We ran r2SCAN+rVV10 on Ba2RuAgN (P4/mmm) and found that its absorption cross section per unit volume of a small sphere in water from 400 to 700 nm is 28 μm²/μm³ and its absorption cross section per unit volume of a small sphere in water from 700 to 1350 nm is 6.4 μm²/μm³.
When LiZrO(PO4) (C2/c) is calculated with r2SCAN, the energy above the hull (EAH) is 41 meV atom⁻¹, the atomisation energy per atom is 6.07 eV atom⁻¹ and the density ρ is 3.45 g cm⁻³.